formula; space group; method; strongest infrared line [cm-1]; strongest infrared line's intensity [km/mol]; total infrared intensity [km/mol]; highest polar longitudinal frequency [cm-1]
MoCl3; P-31c; r2SCAN+U+rVV10 and HSE06; 288; 357; 517; 342
β-La2WO6; P212121; DFT (r2SCAN); 266; 767; 10771; 884
CuBSeS; Cc; DFT (r2SCAN); 505; 307; 1109; 649
ThRhSb; F-43m; r2SCAN+rVV10 and r2SCAN; 121; 382; 522; 162
CrSnVO6; P42nm; r2SCAN+U and HSE06; 255; 3403; 15392; 781
LuMn2O5; Pbam; r2SCAN+U and HSE06; 463; 1953; 6773; 741
TmCuB5O10; Ibam; r2SCAN and HSE06; 1375; 4113; 16513; 1555
VAs2O7; P21; r2SCAN+U and HSE06; 767; 1966; 12124; 985
MgAgAs-type ErNiSb; -; DFT (r2SCAN); 180; 313; 343; 194
MgZr4O9; C2/m; DFT (r2SCAN); 347; 2126; 14682; 792
InAl3Sb4; P-43m; r2SCAN+rVV10 and r2SCAN; 308; 1293; 1619; 331
SrCa4O5; C2/m; DFT (r2SCAN); 231; 1543; 6816; 553
Ba2Nb2O7; C2/m; DFT (r2SCAN); 726; 2716; 9285; 904
MnTe2O5; Pbcn; r2SCAN+U and HSE06; 670; 1109; 6216; 782
ZnSnAsP; Cc; DFT (r2SCAN); 320; 231; 975; 344
monoclinic Y2WO6; -; DFT (r2SCAN); 352; 1538; 9761; 857
W6PCl17; C2; r2SCAN+U+rVV10 and PBEsol+U; 332; 582; 2750; 401
SnB4O7; Pmn21; DFT (r2SCAN); 720; 1800; 13650; 1335
CrNbO4; C2/m; r2SCAN+U and HSE06; 492; 2426; 7683; 1001
Gd5Y3O12; I212121; r2SCAN and HSE06; 275; 2009; 16686; 608
CuAlO(AsO4); P21/c; r2SCAN and HSE06; 650; 591; 4718; 1019
Mn3B7O13F; R3c; r2SCAN+U and HSE06; 932; 2717; 20533; 1420
La2CuO4; Cmce; PBEsol+U; 214; 1918; 5922; 690
PdRhF6; P21/c; r2SCAN and HSE06; 519; 716; 1953; 600
perovskite LaRhO3; -; DFT (r2SCAN); 541; 785; 3671; 609
CaMg5Se6; C2/m; DFT (r2SCAN); 163; 952; 5247; 323
BaMgMnTe3; Cmcm; r2SCAN+rVV10 and PBEsol+U; 135; 414; 1405; 241
LiCaN; Pnma; DFT (r2SCAN); 424; 576; 2190; 591
YOCl; R-3m; r2SCAN+rVV10 and r2SCAN; 387; 995; 1479; 580
MgCdSe2; Cm; r2SCAN+rVV10 and r2SCAN; 283; 194; 872; 320
ZrTiO4; P1; DFT (r2SCAN); 384; 898; 9618; 829
GeTe2F12; Pnnm; DFT (r2SCAN); 550; 978; 4318; 700